First-principles data

[HSE06@PBE] alpha-CsReO4 [I41/amd], (001) surface, 11.0 Å film: ionization potential = 8.55 eV
[r²SCAN] Zr₄InSiC₂ [P6̄m2]: lattice constant a = 3.347 Å, lattice constant c = 14.28 Å, density = 6.377 g/cm³, mean distance to the nearest neighbour = 2.480 Å, shortest distance between two atoms = 2.291 Å
[GGA-PBEsol] MgCd3Zn2O6 [Pm], Cu substituting for Zn (site 1 of 2), 1 in 4: substitution energy = 2.55 eV
[GGA-PBEsol] Cs2RbGaF6 [Fm-3m], (110) surface, 12.9 Å film: surface energy = 0.30 J/m²
[HSE06] Nb₃W₄Mo₄ (100) [C2/m], t_film = 14.3 Å (remark: doubtful: it includes the strain energy of another functional's geometry): surface energy = 3.84 J/m²
[r²SCAN] La₂Zn₄GaAl₃ [C222], hafnium-for-lanthanum substitution, 1 out of 6: lattice constant a = 5.981 Å, lattice constant b = 6.018 Å, lattice constant c = 10.66 Å, mean distance from the doped site to its 16 nearest neighbours = 3.278 Å, change in volume per atom = -3.218 %
[HSE06] Pd12AgSn3 [P4/mmm], Sb substituting for Sn (site 1 of 2), 1 in 6: substitution energy = 0.25 eV
[HSE06] Al₂Te₃ (010) [Cc], t_film = 6.3 Å: ionization potential = 5.72 eV
[MS1] Eu₃GaO₆ [Cmc2₁]: largest spin moment on one atom = 5.988 μB
[r²SCAN] Ir₂RhGa₆ [P3̄m1]: density of states within about 0.4 eV of the Fermi level = 0.401 states/eV per atom
[HSE06+D3(BJ)] Ti₂Pt₂S₃Se₅ [Pm], neutral platinum vacancy (site 2 of 2), cell size N_atoms = 24: density of states within about 0.4 eV of the Fermi level = 0.200 states/eV per atom
[r²SCAN] NbV₄Fe₅ (110) [P4/mmm], t_film = 7.9 Å (remark: doubtful): net magnetic moment = 0.31 μB per atom